Calculated properties

CuAu-ordered InGaP2 (P-4m2), In vacancy, in the growth that favours it most / r2SCAN with HSE06 band edges / defect formation energy E^f for a mid-gap Fermi level 3.05 eV
kyanite (Al2SiO5), interstitial Al, Δμ at the growth limit of lowest defect ΔHf / r2SCAN with HSE06 band edges (remark: further charges may be stable) / defect formation energy E^f for a mid-gap Fermi level 3.74 eV
magnesium tetraboride (Pnma, no. 62), H interstitial, Δμ at the growth limit of lowest defect ΔHf / r2SCAN with HSE06 band edges (remark: further charges may be stable) / defect formation energy E^f for a mid-gap Fermi level 2.25 eV
CdMgSi2P4 (I-4, no. 82), Cd-on-Mg antisite defect, Δμ at the growth limit of lowest defect ΔHf / r2SCAN with HSE06 band edges / defect formation energy E^f for a mid-gap Fermi level 0.04 eV
Sn8Ba13Si6As22 (I-42m, no. 121), Ba vacancy, Wyckoff 16j, (x, y, z) = (0.13, 0.37, 0.58), defect E_f minimized over growth conditions / r2SCAN+rVV10 with HSE06 band edges / defect formation energy E^f for a mid-gap Fermi level 0.80 eV
PdSe (P42/mbc), S on Se's site, site 8g at 0.4 0.9 0.25, in the growth that favours it most / r2SCAN with HSE06 band edges / defect formation energy E^f for a mid-gap Fermi level 0.05 eV
NaKTe (Pnma, no. 62), substitutional N impurity at the Te site, Δμ at the growth limit of lowest defect ΔHf / r2SCAN+rVV10 with HSE06 band edges / defect formation energy E^f for a mid-gap Fermi level 2.84 eV
barium digermanide (Pnma, no. 62), substitutional As impurity at the Ge site, 4c position, (x, y, z) = (0.2, 0.25, 0.46), growth chemical potentials minimizing the defect's E_form / r2SCAN with HSE06 band edges (remark: further charges may be stable) / defect formation energy E^f for a mid-gap Fermi level 0.43 eV
Hf2N2Se (P63/mmc, no. 194), interstitial N, Δμ at the growth limit of lowest defect ΔHf / r2SCAN with HSE06 band edges / defect formation energy E^f for a mid-gap Fermi level 4.27 eV
BaAgAs (P63/mmc), interstitial As, in the growth that favours it most / r2SCAN+rVV10 with HSE06 band edges (remark: further charges may be stable) / defect formation energy E^f for a mid-gap Fermi level 1.29 eV
InMg2LiSe4 (Pmn21, no. 31), substitutional Zn impurity at the In site, Δμ at the growth limit of lowest defect ΔHf / r2SCAN+rVV10 with HSE06 band edges (remark: further charges may be stable) / defect formation energy E^f for a mid-gap Fermi level 0.46 eV
Zn2GaO2N (Cmc21), Si on Ga's site, in equilibrium with the phases into which the crystal would decompose / r2SCAN with HSE06 band edges / defect formation energy E^f for a mid-gap Fermi level -0.79 eV
YCoO3 (Pnma), Cl on O's site, site 8d at 0.2 0.55 0.69, in equilibrium with the phases into which the crystal would decompose / r2SCAN with HSE06 band edges / defect formation energy E^f for a mid-gap Fermi level 2.83 eV
Mo10Ag6O33 (P-1, no. 2), O vacancy, Wyckoff position 2i (0.11, 0.67, 0.02), chemical potentials set by the decomposition products / r2SCAN with HSE06 band edges (remark: further charges may be stable) / defect formation energy E^f for a mid-gap Fermi level 1.53 eV
tetragonal cadmium diphosphide, H interstitial, Δμ at the growth limit of lowest defect ΔHf / r2SCAN with HSE06 band edges / defect formation energy E^f for a mid-gap Fermi level 1.48 eV
dirhodium trioxide(II), substitutional Cl impurity at the O site, Wyckoff position 8d at (0.15, 0.11, 0.39), chemical potential limit that minimizes the defect formation energy / r2SCAN with HSE06 band edges / defect formation energy E^f for a mid-gap Fermi level 2.44 eV
Ag2HgGeS4 (I-42m), Al on Ge's site, in the growth that favours it most / r2SCAN with HSE06 band edges (remark: further charges may be stable) / defect formation energy E^f for a mid-gap Fermi level 0.51 eV
CdBeGe2P4 (I-4, no. 82), substitutional Sb impurity at the Ge site, 2b site (0, 0, 0.5), under growth conditions most favorable to the defect / r2SCAN with HSE06 band edges / defect formation energy E^f for a mid-gap Fermi level 1.18 eV
Au2ZnF8 (P21/c, no. 14), Au-on-Zn antisite defect, Δμ at the growth limit of lowest defect ΔHf / r2SCAN with HSE06 band edges / defect formation energy E^f for a mid-gap Fermi level 0.26 eV
barium tungsten oxide-II, H interstitial, Δμ at the growth limit of lowest defect ΔHf / r2SCAN with HSE06 band edges / defect formation energy E^f for a mid-gap Fermi level 0.29 eV
CuLuSrS3 (Cmcm, no. 63), substitutional N impurity at the S site, 4c position, (x, y, z) = (0, 0.93, 0.25), growth chemical potentials minimizing the defect's E_form / r2SCAN with HSE06 band edges (remark: further charges may be stable) / defect formation energy E^f for a mid-gap Fermi level 2.45 eV
Ta3Bi7O18 (P1, no. 1), Bi vacancy, lattice site 1a (0.9 0.7 0.41), growth environment most favourable for its incorporation / r2SCAN with HSE06 band edges / defect formation energy E^f for a mid-gap Fermi level 0.92 eV
kesterite ZnCu2GeTe4, substitutional Ni impurity at the Zn site, Δμ at the growth limit of lowest defect ΔHf / r2SCAN+rVV10 with HSE06 band edges / defect formation energy E^f for a mid-gap Fermi level 0.41 eV
WYN3 (C2/c, no. 15), N vacancy, 8f position, fractional coordinates 0.13, 0.24, 0.15, synthesis conditions most favouring the defect / r2SCAN with HSE06 band edges (remark: further charges may be stable) / defect formation energy E^f for a mid-gap Fermi level 1.32 eV
low-temperature monoclinic bismuth orthophosphate, substitutional C impurity at the O site, 4e (0.35, 0.6, 0.04), under optimal growth conditions for forming this defect / r2SCAN with HSE06 band edges (remark: further charges may be stable) / defect formation energy E^f for a mid-gap Fermi level 4.12 eV
ordered Mg0.75Hg0.25Te (P-43m, no. 215), substitutional Al impurity at the Mg site, Δμ at the growth limit of lowest defect ΔHf / r2SCAN+rVV10 with HSE06 band edges / defect formation energy E^f for a mid-gap Fermi level 0.02 eV
ZnHg2Te3 (Cc, no. 9), substitutional La impurity at the Hg site, lattice site 4a (0 0.08 0), growth environment most favourable for its incorporation / r2SCAN+rVV10 with HSE06 band edges / defect formation energy E^f for a mid-gap Fermi level 1.37 eV
SnHgAg2Te2S2 (C2, no. 5), substitutional F impurity at the Te site, Δμ at the growth limit of lowest defect ΔHf / r2SCAN+rVV10 with HSE06 band edges / defect formation energy E^f for a mid-gap Fermi level 0.86 eV
La3ZnGaSe7 (P63), Se vacancy, site 6c at 0.09 0.57 0.73, in the growth that favours it most / r2SCAN+rVV10 with HSE06 band edges (remark: further charges may be stable) / defect formation energy E^f for a mid-gap Fermi level 1.76 eV
tetragonal strontium hafnium oxide (I4/mcm, no. 140), substitutional Cl impurity at the O site, lattice site 4a (0 0 0.25), growth environment most favourable for its incorporation / r2SCAN with HSE06 band edges (remark: The perfect crystal gains by a distortion that a defect or a carrier set off in another calculation, so it is probably unstable at 0 K, and these numbers are for the undistorted form) / defect formation energy E^f for a mid-gap Fermi level 0.66 eV
CsK2Ho(PO4)2 (P-3m1), Tb on Ho's site, in the growth that favours it most / r2SCAN with HSE06 band edges / defect formation energy E^f for a mid-gap Fermi level -0.07 eV
In2AlN3 (Cmc21), Al on In's site, in equilibrium with the phases into which the crystal would decompose / r2SCAN with HSE06 band edges / defect formation energy E^f for a mid-gap Fermi level 0.38 eV